Calculated properties

rhodium bismuth antimonide Rh2BiSb (Pmn2_1); r2SCAN+rVV10; calculated bandgap 0.00 eV
cesium iridium aluminum antimonide CsIr4Al3Sb (P4/nmm); r2SCAN+rVV10; volumetric mass density 10.90 g cm⁻³; energy relative to competing phases 32 meV per atom; energy of cohesion 5.81 eV per atom; N(E_F) 0.16 per eV per atom
Sc6Ni5 (Immm); DFT (r2SCAN); volumetric mass density 5.08 g cm⁻³; energy relative to competing phases 31 meV per atom; energy of cohesion 4.71 eV per atom; N(E_F) 0.67 per eV per atom
barium copper oxide BaCu4O4 (P4/nbm), (001) face; DFT (r2SCAN); E_surf 0.60 J/m2